Computed values

| crystal | space group | functional | mean imaginary part of the interband dielectric function from 800 to 2500 nm |
|---|---|---|---|
| Mg2Pd3Ag | Cmmm | r2SCAN | 20 |
| SrZnSi2 | Cmcm | r2SCAN | 19 |
| CaCo2B2 | I4/mmm | r2SCAN | 26 |
| BaMo3As3 | P6_3/m | r2SCAN | 11 |
| Hf3NiPd2GaAl2 | Amm2 | r2SCAN | 29 |
| LiBa2Ag3Sb4 | P-4m2 | r²SCAN+rVV10 | 9.9 |
| LaAg2As2 | I4/mmm | r2SCAN | 16 |
| Os4Al13 | C2/m | r2SCAN | 12 |